DFT results

When the formation of Al(CH<sub>3</sub>CH(CH<sub>2</sub>)CH<sub>3</sub>)2* and acac* from (acac)Al(CH<sub>3</sub>CH(CH<sub>2</sub>)CH<sub>3</sub>)2* on CoAl(110) terminated by both Al and Co atoms (acac: acetylacetonate) is calculated with harmonic transition-state theory on optB88-vdW//rev-vdW-DF2 (remark: the same calculation in rev-vdW-DF2 missed its lab check on barriers; the program warned about an electronic state; DFT didn't follow the whole path), the log10(k<sub>f</sub>/s⁻¹) at 200 °C is 3.2, the log10(k<sub>f</sub>/s⁻¹) at 300 °C is 5.0, the log10(k<sub>f</sub>/s⁻¹) at 400 °C is 6.2, the 300 °C reverse rate constant per site at unit coverages, log10(k/s⁻¹) is 5.8 and the log10 of the fraction of gas-phase collisions with the surface that lead to reaction at 300 °C is 0.0.
When the reaction Ru(cymene)(tmm)* + O* → Ru(cymene)* + CH2C(CH2)CH2O* on Ru(0001) (cymene: p-cymene, tmm: trimethylenemethane) is calculated with harmonic transition-state theory on rev-vdW-DF2 (remark: this method missed its lab check on barriers; the path may rise further; only an estimate, as no saddle converged), the log10 of the forward rate constant in s⁻¹ at 200 °C, per site at unit coverages is 1.1, the log10 of the forward rate constant in s⁻¹ at 300 °C, per site at unit coverages is 3.3, the log10 of the forward rate constant in s⁻¹ at 400 °C, per site at unit coverages is 4.8 and the 300 °C reverse rate constant per site at unit coverages, log10(k/s⁻¹) is -12.2.
When the reaction SiCl* + H* → HCl* + Si* on Rh(111) is calculated with harmonic transition-state theory on r²SCAN+rVV10//rev-vdW-DF2 (remark: the same calculation in rev-vdW-DF2 missed its lab check on barriers; only an estimate, as no saddle converged; the slab's lower magnetic state isn't used), the log10 of the forward rate constant in s⁻¹ at 200 °C, per site at unit coverages is -5.7, the log10 of the forward rate constant in s⁻¹ at 300 °C, per site at unit coverages is -2.2, the log10 of the forward rate constant in s⁻¹ at 400 °C, per site at unit coverages is 0.2 and the 300 °C reverse rate constant per site at unit coverages, log10(k/s⁻¹) is 11.4.
When the reaction Al(CH3)* → Al* + CH3* on Al-terminated θ-CuAl2(001) is calculated with harmonic transition-state theory on RPBE//rev-vdW-DF2, the log10(k<sub>f</sub>/s⁻¹) at 200 °C is 7.1, the log10(k<sub>f</sub>/s⁻¹) at 300 °C is 7.9, the log10(k<sub>f</sub>/s⁻¹) at 400 °C is 8.5 and the 300 °C reverse rate constant per site at unit coverages, log10(k/s⁻¹) is 7.0.
We ran harmonic transition-state theory on RPBE//rev-vdW-DF2 on SiClI<sub>2</sub>* dissociation into SiI<sub>2</sub>* and Cl* on the Si-terminated C49-TiSi<sub>2</sub>(021) surface (a < c < b) (remark: the surface itself rearranges; an adsorbate has partly split; the barrier may be far too high, as the path may not begin at the reactant's lowest pose) and found that its log10(k<sub>f</sub>/s⁻¹) at 200 °C is 8.6, its log10(k<sub>f</sub>/s⁻¹) at 300 °C is 9.3 and its log10(k<sub>f</sub>/s⁻¹) at 400 °C is 9.8.
We ran harmonic transition-state theory on rev-vdW-DF2 on the dissociation of adsorbed CH<sub>3</sub>CH into adsorbed CH<sub>3</sub>C and H on Mo(110) (remark: this method missed its lab check on barriers) and found that its log10(k<sub>f</sub>/s⁻¹) at 200 °C is 12.7, its log10(k<sub>f</sub>/s⁻¹) at 300 °C is 13.0, its log10(k<sub>f</sub>/s⁻¹) at 400 °C is 13.1 and its 300 °C reverse rate constant per site at unit coverages, log10(k/s⁻¹) is 5.0.
When Mo adatom formation via Mo(N(CH<sub>3</sub>)<sub>2</sub>)* → Mo* + N(CH<sub>3</sub>)<sub>2</sub>* on the Si-terminated (110) face of Mo<sub>5</sub>Si<sub>3</sub> is calculated with harmonic transition-state theory on rev-vdW-DF2 (remark: this method missed its lab check on barriers), the log10(k<sub>f</sub>/s⁻¹) at 200 °C is -2.1, the log10(k<sub>f</sub>/s⁻¹) at 300 °C is 0.5, the log10(k<sub>f</sub>/s⁻¹) at 400 °C is 2.2 and the 300 °C reverse rate constant per site at unit coverages, log10(k/s⁻¹) is 5.3.
When the reaction Mo(NH)F* → MoF* + NH* on Mo/N-terminated β-Mo2N(001) is calculated with harmonic transition-state theory on RPBE//rev-vdW-DF2 (remark: the barrier may be far too high, as the path may not begin at the reactant's lowest pose), the log10(k<sub>f</sub>/s⁻¹) at 200 °C is 1.5, the log10(k<sub>f</sub>/s⁻¹) at 300 °C is 3.7, the log10(k<sub>f</sub>/s⁻¹) at 400 °C is 5.2 and the 300 °C reverse rate constant per site at unit coverages, log10(k/s⁻¹) is 6.8.
We ran harmonic transition-state theory on RPBE//rev-vdW-DF2 on SiHF<sub>3</sub>(ads) → SiF<sub>3</sub>(ads) + H(ads) on NiSi(010) (Ni/Si termination, b < a < c) (remark: the reactant is unbound in this method, so this means little) and found that its log10(k<sub>f</sub>/s⁻¹) at 200 °C is 13.0, its log10(k<sub>f</sub>/s⁻¹) at 300 °C is 13.1 and its log10(k<sub>f</sub>/s⁻¹) at 400 °C is 13.1.
We ran harmonic transition-state theory on RPBE//rev-vdW-DF2 on the reaction NH3* + I* → NH2* + HI* on Ir(111) (remark: no saddle, and the path may rise further) and found that its log10 of the forward rate constant in s⁻¹ at 200 °C, per site at unit coverages is -12.4, its log10 of the forward rate constant in s⁻¹ at 300 °C, per site at unit coverages is -7.8, its log10 of the forward rate constant in s⁻¹ at 400 °C, per site at unit coverages is -4.5 and its 300 °C reverse rate constant per site at unit coverages, log10(k/s⁻¹) is 9.1.
We ran harmonic transition-state theory on r²SCAN+rVV10//rev-vdW-DF2 on SiI<sub>2</sub>N(CH<sub>3</sub>)<sub>2</sub>_ads → SiIN(CH<sub>3</sub>)<sub>2</sub>_ads + I_ads on silicon-terminated tetragonal WSi<sub>2</sub>(112) (remark: the same calculation in rev-vdW-DF2 missed its lab check on barriers) and found that its log10(k<sub>f</sub>/s⁻¹) at 200 °C is 11.8, its log10(k<sub>f</sub>/s⁻¹) at 300 °C is 11.9, its log10(k<sub>f</sub>/s⁻¹) at 400 °C is 12.0 and its 300 °C reverse rate constant per site at unit coverages, log10(k/s⁻¹) is 9.0.
We ran harmonic transition-state theory on RPBE//rev-vdW-DF2 on Al(CH<sub>3</sub>CH(CH<sub>2</sub>)CH<sub>3</sub>)3F* → Al(CH<sub>3</sub>CH(CH<sub>2</sub>)CH<sub>3</sub>)3* + F* on the Al/Rh-terminated RhAl(110) surface and found that its log10(k<sub>f</sub>/s⁻¹) at 200 °C is -1.6, its log10(k<sub>f</sub>/s⁻¹) at 300 °C is 0.9, its log10(k<sub>f</sub>/s⁻¹) at 400 °C is 2.6 and its 300 °C reverse rate constant per site at unit coverages, log10(k/s⁻¹) is 5.0.